Calculated properties

Compound, Symmetry, Case, Functional, Calculated VBM–CBM gap [eV]
tetragonal Hg5 Ta1, "P4/mmm, no. 123", in the unit cell of TaAu₅, DFT (PBEsol), 0.00